Q: What does rev-vdW-DF2 give for As in place of one Ti atom 4.5 Å below the Si-terminated C49-TiSi2(021) surface (axes a < c < b, As relaxes off the site) (remark: the real surface would probably be partly covered by its own adatoms; metastable, as a structure with a displaced host atom lies lower)?
A: The vertical position of As above the clean surface's outermost atoms is -3.65 Å, the deviation of the arsenic atom from the regular lattice position is 0.84 Å, the d_min(As–Si) is 2.48 Å, the Bader charge of the arsenic atom is -0.51 e and the maximum host-atom displacement is 0.64 Å.